First-principles data

Pt3Ge2 (Cmcm), Sn substituting for Ge (7-fold site), 1 in 12 by DFT-r2SCAN -> lattice constant a 3.501 Å, lattice constant b 12.32 Å, c lattice constant 7.622 Å, mean dopant–neighbour distance over the 7 closest atoms 2.671 Å, change in cell volume per atom 1.374 %
thortveitite (Sc2Si2O7) (C2/m, monoclinic), Zn at the Si position, 1 in 8 by DFT-HSE06 -> lattice constant a 6.651 Å, lattice constant b 8.502 Å, c lattice constant 4.701 Å, mean dopant–neighbour distance over the 4 closest atoms 1.943 Å, change in cell volume per atom 2.460 %
orthorhombic Ag1 Bi1 Sn2 (Cmcm, orthorhombic) by DFT-PBEsol -> lattice constant a 4.194 Å, lattice constant b 11.10 Å, c lattice constant 8.592 Å, ρ_calc 9.201 g/cm³, average nearest-neighbour interatomic distance 2.975 Å, shortest interatomic distance 2.930 Å
hexagonal Cu3 Ge1 Mg2 (P63/mmc, hexagonal) by DFT-r2SCAN -> lattice constant a 5.018 Å, c lattice constant 7.970 Å [experimental value: a = 5.058, c = 8.051 Å (Cu3Mg2Si type, hexagonal, single crystal)]
orthorhombic Ge5 Sn3 (Pmm2, orthorhombic), Bi at the Sn position (site 1 of 3), 1 in 12 by DFT-r2SCAN -> lattice constant a 4.294 Å, lattice constant b 8.522 Å, c lattice constant 6.056 Å, mean dopant–neighbour distance over the 4 closest atoms 2.763 Å, change in cell volume per atom 1.567 %
trigonal Ba1 Mg1 O8 Si2 Sr2 (P-3m1, trigonal), Cl at the O position (6-fold site), 1 in 24 by DFT-HSE06 -> lattice constant a 5.653 Å, c lattice constant 7.042 Å, change in cell volume per atom 4.522 %
tetragonal Fe1 Si2 (P4/mmm, tetragonal), Ru at the Si position, 1 in 16 by DFT-r2SCAN -> lattice constant a 2.673 Å, c lattice constant 5.187 Å, change in cell volume per atom 1.002 %
trigonal As2 Mg2 Zn1 (P3m1, trigonal) by DFT-r2SCAN -> lattice constant a 4.138 Å, c lattice constant 6.730 Å